First-principles data

crystal	space group	system	method	remark	result
α-cristobalite SiO2(101) with 4.9 OCH3 per nm²	-	etch step (*O)3Si(OCH3) + HCl(g) → (*O)3SiCl + CH3OH(g) (HCl replacing OCH3), 1.63 nm² cell	r2SCAN+rVV10	-	length of the new Si-Cl bond in the product 2.03 Å
beta-silicon nitride	-	pair made of Si-site Ti and a Si antisite on the N site (Ti_Si–Si_N), charge +2, spin 3/2, on the N site with 3 Si at a mean 1.74 Å, about Cs symmetry, nucleus: N with 3 Si at 1.72 to 1.76 Å, 3.34 Å from the atom with the most spin, mean of 2 alike	PBEsol on HSE06 geometries	the ground state is unsure	isotropic ¹⁴N hyperfine coupling a 4.80 MHz; axial ¹⁴N hyperfine coupling b (A∥ = a + 2b) 0.55 MHz; quadrupole coupling eQVzz/h of ¹⁴N -2.21 MHz; net spin on the atom (in its Voronoi cell) 0.041 electrons
Hf(NMe2)4 adsorbed on GaN(0001), with H on three in four of the top Ga atoms	-	coverage 0.95 per nm², intact	ωB97M-V//r2SCAN+rVV10	not checked against measurements; the slab has an unscreened polarization field; a bond of the surface opens	adsorption energy (negative if bound) -3.08 eV
aluminum nitride	-	Al-site Ta (Ta_Al), charge 0, spin 1, about C3v symmetry, nucleus: Ta with 5 N at 2.04 to 2.65 Å, part of the defect and with the most spin	PBEsol on HSE06 geometries	transition-metal guests' couplings missed their lab check; the orbital term is left out, and may be large; the isotropic part lacks core polarization	axial ¹⁸¹Ta hyperfine coupling b (A∥ = a + 2b) 24.6 MHz
cubic Y2O3	Ia-3	Ge on Y's site next to a vacancy of Y, charge -1, spin 1/2, on the Y site with 6 O at a mean 2.28 Å and the Y site with 6 O at a mean 2.28 Å, about C1 symmetry, nucleus: Y with 6 O at 2.20 to 2.50 Å, 2.22 Å from the atom with the most spin	PBEsol on HSE06 geometries	this charge is never the stable one; the isotropic part lacks core polarization	isotropic ⁸⁹Y hyperfine coupling a 7.51 MHz; axial ⁸⁹Y hyperfine coupling b (A∥ = a + 2b) -0.13 MHz
HZO	Pc	Hf-site Ti (Ti_Hf), net spin 1 μB at charge -1 and 2 μB at charge -2	DD-r2SCAN	such values missed their lab check	relaxation energy (charge -1, from the geometry of charge -2) 0.99 eV; Huang Rhys factor (charge -1, from the geometry of charge -2) 16; effective phonon energy (charge -1, along the -1/-2 configuration coordinate) 55 meV; relaxation energy (charge -2, from the geometry of charge -1) 0.90 eV; Huang Rhys factor (charge -2, from the geometry of charge -1) 16; effective phonon energy (charge -2, along the -1/-2 configuration coordinate) 50 meV
germanium	-	pair made of the O interstitial and a substitutional B dopant (O_i–B_Ge), at the measured lattice, charge -1, C1 but nearly Cs symmetry, local vibrational mode: the highest of 5, shared by the defect's O and B	r2SCAN meta-GGA	-	harmonic wavenumber 1137 cm-1; harmonic wavenumber (64-site cell, one k-point) 1152 cm-1; harmonic wavenumber (¹⁰B in place of ¹¹B at the defect's B) 1164 cm-1; harmonic wavenumber (¹⁸O in place of ¹⁶O at the defect's O) 1104 cm-1
reaction Ru(CH3NC(CH3)NCH2)(Me-amd)(CO)2* → Ru(Me-amd)(CO)2* + CH3NC(CH3)NCH2* on Ru(0001)	-	Me-amd: N,N'-dimethylacetamidinate	harmonic transition-state theory on rev-vdW-DF2	this method missed its lab check on barriers; a ligand is bound by another atom than usual; the barrier may be far too high, as the path may not begin at the reactant's lowest pose; no saddle, as the path falls straight to the products	log10 of the backward rate constant in s⁻¹ (300 °C, per site at unit coverages) 3.7
amorphous InGaZnO4 of low density (5.53 g/cm³)	-	O atom (bonded to 1 In, 1 Ga and 1 Zn; 3.32 Å from the defect) at an O vacancy (charge 0; the missing O was bonded to 2 In and 2 Ga; nearest metals Ga at 1.8 Å, In at 1.9 Å, Ga at 2.4 Å, In at 2.6 Å and Ga at 3.4 Å)	HSE06 on r2SCAN geometries	such values missed their lab check; a learned potential made the glass	quadrupole coupling C_Q of ¹⁷O 5.56 MHz
3C-silicon carbide	F-43m	Si-site Pt (Pt_Si), in its lowest form at each charge	r2SCAN meta-GGA	the spin is unsure; not checked against measurements	lowest principal value of the elastic dipole (positive if it expands the crystal) (charge 0) 5.3 eV; middle principal value of the elastic dipole (positive if it expands the crystal) (charge 0) 11.7 eV; highest principal value of the elastic dipole (positive if it expands the crystal) (charge 0) 11.7 eV
amorphous TiSi2O6 network	-	one CO molecule, at one cell's bottleneck, in a ring of 2 Ti, 4 Si and 6 O atoms, centred 1.91 Å from the nearest atom of the undisturbed glass, closest contact O to O 2.55 Å	r2SCAN on r2SCAN+rVV10 geometries	not checked against measurements; a learned potential made the glass; counted from a lower form of the glass	barrier to diffusion (highest point of the easiest path through the glass, relative to the lowest site) 1.27 eV
gaseous CHCl3	-	name: trichloromethane	G0W0@ωB97X-D3(BJ)//ωB97X-D3(BJ)	not checked against measurements	binding energy of occupied level 6 (counted from the highest, with levels of like energy grouped) 21.3 eV; binding energy of occupied level 7 (counted from the highest, with levels of like energy grouped) 25.6 eV; binding energy of occupied level 8 (counted from the highest, with levels of like energy grouped) 29.2 eV
hydroxylated α-Al2O3(0001), with 15.3 bridging OH per nm², then modified (OH replaced by Cl: 0.7 per nm²)	-	recoil ejection of Cl from the surface, kick along the outward normal to the Cl atom, which has 1 Cl-Al bond to the surface and is outermost, 1.37 nm² cell at 0 K, one trajectory after a recoil of 6.358 eV	r2SCAN molecular dynamics	-	gain in potential energy (at 8.8 fs) 0.22 eV; gain in potential energy (at 17.8 fs) 0.57 eV; gain in potential energy (at 26.8 fs) 0.90 eV; gain in potential energy (at 37.3 fs) 1.35 eV; gain in potential energy (at 46.3 fs) 1.77 eV; gain in potential energy (at 56.8 fs) 2.22 eV
single Pd adatom at a square-microfacet (A-type) step on the Ir(111) surface	-	-	DFT (PBEsol)	-	energy at the step's foot relative to the terrace -1.051 eV
amorphous In-Ga-Zn-O (In:Ga:Zn = 1:4:1)	-	O atom (bonded to 1 In and 2 Ga; 3.95 Å from the defect) at interstitial H (charge +1; as a hydroxyl; nearest metals Ga at 2.3 Å, Zn at 2.3 Å, Ga at 2.4 Å, Ga at 2.5 Å and In at 2.8 Å)	r2SCAN meta-GGA	not checked against measurements; a learned potential made the glass; without the cell's charged background, about 0.2 eV higher per unit of positive charge; with the core hole its sign may differ	initial-state O 1s binding-energy shift (relative to its element's mean in the defect-free film) 0.42 eV; initial-state O 1s binding-energy shift (relative to the same atom without the defect) 0.32 eV
amorphous In-Ga-Zn-O (In:Ga:Zn = 2:1:3)	-	O atom (bonded to 1 In and 2 Zn; 2.63 Å from the defect) at interstitial H (charge +1; as a hydroxyl; nearest metals Ga at 2.2 Å, Zn at 2.4 Å, Zn at 2.6 Å, Ga at 2.9 Å and In at 2.9 Å)	r2SCAN meta-GGA	such values missed their lab check; a learned potential made the glass	quadrupole coupling C_Q of ¹⁷O 4.79 MHz; field-gradient asymmetry η 0.67